At the DFT-r2SCAN level, Ru6Sc2BC in Fm-3m shows an average Sc Bader charge of 1.63 e, an average Ru Bader charge of -0.31 e, an average B Bader charge of -0.42 e and an average C Bader charge of -0.99 e.

At the DFT-r2SCAN level, AlCrMo in I4mm shows an average Mo Bader charge of -0.93 e, an average Cr Bader charge of 0.07 e and an average Al Bader charge of 0.86 e.

According to DFT-r2SCAN, Ca(OH)2 in P21/c has an average Ca Bader charge of 1.62 e, an average O Bader charge of -1.36 e and an average H Bader charge of 0.55 e.

At the r2SCAN+rVV10 level, C15H9BrClF4IO3 in P-1 shows an average C Bader charge of 0.32 e, an average H Bader charge of 0.15 e, an average O Bader charge of -1.21 e, an average I Bader charge of 0.82 e, an average Br Bader charge of -0.07 e and an average Cl Bader charge of -0.65 e.

According to DFT-r2SCAN, Zn8Rh4Sr in I4/mmm has an average Sr Bader charge of 1.35 e, an average Rh Bader charge of -0.75 e and an average Zn Bader charge of 0.21 e.

According to r2SCAN+rVV10, C3H10N10O2 in P-1 has an average C Bader charge of 1.21 e, an average H Bader charge of 0.36 e, an average O Bader charge of -0.59 e and an average N Bader charge of -0.61 e.

According to r2SCAN+rVV10, Sr4SnSbO in Cmcm has an average Sr Bader charge of 1.38 e, an average Sn Bader charge of -1.96 e, an average Sb Bader charge of -2.01 e and an average O Bader charge of -1.55 e.

At the DFT-r2SCAN level, Ni12Fe3V in P4/mmm shows an average V Bader charge of 1.16 e, an average Fe Bader charge of 0.53 e and an average Ni Bader charge of -0.23 e.